First-principles data

compound & space group & case & method & remark & result \\
\hline
trigonal InCdGaF₆ & P312, no. 149 & substitutional O on the F site (O_F), 1 in 18 & DFT-r2SCAN & - & net spin moment of the cell 1 μB \\
monoclinic FrCuCl₃ & C2/c, no. 15 & neutral Cl vacancy (V_Cl) (5-fold site), 30-atom cell & DFT (LDA) & - & net spin moment of the cell 4.999 μB; largest spin moment on one atom 0.470 μB \\
Fe2P2O7 & C2/m & neutral O vacancy (site 3 of 3), 33-atom cell & mBEEF & - & net spin moment of the cell 24 μB; largest spin moment on one atom 3.691 μB \\
trigonal CoCuAl₄ & P3m1, no. 156 & neutral Cu antisite on the Al site (Cu_Al) (next to 6 Al, 3 Co and 3 Cu), 24-atom cell & DFT-r2SCAN & doubtful & net spin moment of the cell 3.518 μB \\
Bi4Si3O12 & I-43d & V substituting for Si, 1 in 6 & BEEF-vdW & - & net spin moment of the cell 1 μB; largest spin moment on one atom 0.876 μB \\
trigonal InAl₂As₂Sb & P3m1, no. 156 & neutral Sb vacancy (V_Sb) (next to 1 Al and 3 In), 48-atom cell & DFT (LDA) & doubtful & net spin moment of the cell 0.000 μB; largest spin moment on one atom 0.000 μB \\
gunningite (H₂ZnSO₅) & - & neutral S vacancy (V_S), 36-atom cell & DFT-r2SCAN & - & net spin moment of the cell 6 μB; largest spin moment on one atom 1.475 μB \\
tetragonal Cs₂BiCl₅ & I4mm, no. 107 & neutral Cs self-interstitial (Csᵢ), 32-atom cell & DFT-PBEsol & - & net spin moment of the cell 1 μB; largest spin moment on one atom 0.322 μB \\
rhombohedral LiLa₂FeO₆ & R-3, no. 148 & substitutional Ti on the Fe site (Ti_Fe), 1 in 4 & DFT-r2SCAN & not the ground state; doubtful: the moment doesn't fit the electron count, so bands are partly filled on this k-mesh & net spin moment of the cell 8.593 μB; largest spin moment on one atom 2.469 μB \\
orthorhombic NaAgO & Cmme, no. 67 & substitutional Co on the Ag site (Co_Ag), 1 in 8 & DFT (LDA) & - & net spin moment of the cell 2 μB; largest spin moment on one atom 1.760 μB \\
Ru5Co & P-3m1 & Cu substituting for Co, 25% Cu & WC & doubtful & net spin moment of the cell 3.609 μB \\
rhombohedral Al₆C₃N₂ & R-3m, no. 166 & substitutional Se on the C site (Se_C) (6-fold site), 1 in 12 & mBEEF & doubtful & net spin moment of the cell 0.445 μB; largest spin moment on one atom 0.014 μB \\
orthorhombic Cs₂Zn₃S₄ & Ibam, no. 72 & substitutional Ga on the Zn site (Ga_Zn) (site 2 of 2), 1 in 12 & DFT-r2SCAN & - & net spin moment of the cell 1 μB; largest spin moment on one atom 0.258 μB \\
trigonal W₂MoVTe₈ & P3m1, no. 156 & neutral vanadium antisite on the W site (site 1 of 2), 36-atom cell & r²SCAN0 & doubtful: the moment doesn't fit the electron count, so bands are partly filled on this k-mesh & net spin moment of the cell 3.5 μB; largest spin moment on one atom 1.727 μB \\
trigonal TeAs₂ & P-3m1, no. 164 & neutral As vacancy (V_As) (site 1 of 3), 63-atom cell & r²SCAN+D3(BJ) & doubtful & net spin moment of the cell 0.495 μB; largest spin moment on one atom 0.025 μB \\
CaMnCl₄ & - & substitutional Cr on the Mn site (Cr_Mn) in a sheet, 1 in 6 & DFT-r2SCAN & - & net spin moment of the cell 29 μB; largest spin moment on one atom 4.590 μB \\
Mg3Cd2Zn2O7 & Cm & Ag substituting for Zn (site 1 of 2), 1 in 6 & DFT-r2SCAN & - & net spin moment of the cell 1 μB; largest spin moment on one atom 0.337 μB \\
cubic Gd₂O₃ & Ia-3, no. 206 & substitutional Hf on the Gd site (Hf_Gd) (site 1 of 2), 1 in 16 & DFT-r2SCAN & doubtful & net spin moment of the cell 105 μB; largest spin moment on one atom 6.923 μB \\
In2PAs & Pmm2 & neutral In vacancy (site 2 of 5), 32-atom cell & AM05 & doubtful: the moment doesn't fit the electron count, so bands are partly filled on this k-mesh & net spin moment of the cell 1.161 μB; largest spin moment on one atom 0.267 μB \\
rhombohedral Ba₂LaRuO₆ & R-3, no. 148 & substitutional Sn on the Ru site (Sn_Ru), 1 in 4 & DFT-PBEsol & not the ground state & net spin moment of the cell 8 μB; largest spin moment on one atom 1.457 μB \\
tetragonal Cs₅HF₄ & I4/m, no. 87 & neutral Cs vacancy (V_Cs) (next to 4 F and 2 H), 30-atom cell & DFT-r2SCAN & - & net spin moment of the cell 1 μB; largest spin moment on one atom 0.339 μB \\
tetragonal GeS₂ & I-42d, no. 122 & substitutional Al on the Ge site (Al_Ge), 25% Al & AM05 & doubtful: the moment doesn't fit the electron count, so bands are partly filled on this k-mesh & net spin moment of the cell 0.887 μB; largest spin moment on one atom 0.086 μB \\
CsRbSn2O3 & R-3m & neutral Sn vacancy, 28-atom cell & DFT (LDA) & doubtful: the moment doesn't fit the electron count, so bands are partly filled on this k-mesh & net spin moment of the cell 0.544 μB; largest spin moment on one atom 0.035 μB \\
cubic LiCa₄B₃N₆ & Im-3m, no. 229 & neutral H interstitial defect (Hᵢ), 28-atom cell & TASK & - & net spin moment of the cell 1 μB; largest spin moment on one atom 0.168 μB \\
trigonal TlGeSbBr₆ & P312, no. 149 & neutral H interstitial defect (Hᵢ), 27-atom cell & DFT-PBEsol & - & net spin moment of the cell 1 μB; largest spin moment on one atom 0.854 μB \\
rhombohedral Ca₂AuO₂Br & R-3m, no. 166 & neutral H interstitial defect (Hᵢ), 24-atom cell & SCAN+rVV10 & doubtful & net spin moment of the cell 0.333 μB; largest spin moment on one atom 0.071 μB \\
hexagonal Mg₂ZnBN₃ & P6₃/mmc, no. 194 & substitutional Li on the Zn site (Li_Zn), 1 in 6 & optB88-vdW & doubtful & net spin moment of the cell 0.200 μB; largest spin moment on one atom 0.050 μB \\
thortveitite (Sc2Si2O7) & C2/m & Pb substituting for Sc, 16.7% Pb & SCAN & - & net spin moment of the cell 1 μB; largest spin moment on one atom 0.285 μB \\
Cs2NpBr6 & Fm-3m & K substituting for Cs, 1 in 8 & DFT-HSE06 & - & net spin moment of the cell 12 μB; largest spin moment on one atom 3.106 μB \\
trigonal RaCa₂Sb₂ & P-3m1, no. 164 & substitutional S on the Sb site (S_Sb), 1 in 12 & DFT-PBEsol & doubtful & net spin moment of the cell 0.319 μB; largest spin moment on one atom 0.010 μB \\
K2CuNiF6 & I4/mmm & Ba substituting for K, 1 in 6 & DFT-r2SCAN & doubtful: the cells may be in different spin or electronic states, so their differences needn't come from the stated change & net spin moment of the cell 8 μB \\
powellite (CaMoO₄) & - & substitutional Na on the Ca site (Na_Ca), 1 in 8 & SOGGA & doubtful: the moment doesn't fit the electron count, so bands are partly filled on this k-mesh & net spin moment of the cell 0.551 μB; largest spin moment on one atom 0.024 μB \\